DFT results

At the HSE06 ΔSCF on r2SCAN+rVV10 geometries level, a surface Zn atom (bonded to 5 O; 3.0 Å below the adsorbate-free surface's top heavy atom) beside reacted AlEt3 (split into C4H10Al (on O) and C2H5 (on Ga)) on clean amorphous InGaZnO₄ (coverage 0.86 per nm²) (remark: its lab check passed, but had no case like this; one small patch, and a learned potential made the glass; other products may be lower) shows a XPS chemical shift of Zn 2p3/2 from the substrate component of 0.16 eV.